Computed values

Formula  Space group  Theory  Remark  Net magnetic moment [μB per atom]
orthorhombic TlF  Pbcm  DFT-r2SCAN  -  0.0
ScAs  P63/mmc  DFT-PBE  -  0.0
Sc3Co4As4  Immm  DFT-r2SCAN  -  0.0
SbO2F  Pnma  DFT-r2SCAN  -  0.0
KHgO  I4/mmm  r2SCAN+rVV10  -  0.0
FeNiBe6  Pmmm  DFT-r2SCAN  -  0.0
SrBiS2F  P4/nmm  r2SCAN+rVV10  -  0.0
CsCl  Cmmm  DFT-PBE  -  0.0
NaB2F7  Pnn2  DFT-PBE  -  0.0
Cs12Ag2S5  P-1  DFT-PBE  -  0.0
CsSbP2O7  P1  DFT-r2SCAN  -  0.0
Na5Pu3O12  P-6  DFT-r2SCAN  the magnetic order is undecided  0.2
AsCl3  R-3  r2SCAN+D4  -  0.0
AuI  P42/ncm  DFT-r2SCAN  -  0.0
Cs2Na2SiSe4  Ibam  r2SCAN+rVV10  -  0.0
BaMgMn4As4  I4mm  DFT-r2SCAN  -  0.0
SrBi2O4  C2/m  r2SCAN+rVV10  -  0.0
SrBeSi2N4  P-62c  DFT-r2SCAN  -  0.0
Lu2BeB2O7  P-421m  DFT-HSE06  -  0.0
K3Li3As2  R-3m  DFT-r2SCAN  -  0.0
BeAlF5  P4/n  DFT-r2SCAN  -  0.0
Ta7GeTe2  Pmma  DFT-PBE  -  0.0
Sb2O3  F-43m  DFT-PBE  -  0.0
MgMn2Ni3Si3  Pnma  DFT-r2SCAN  -  0.7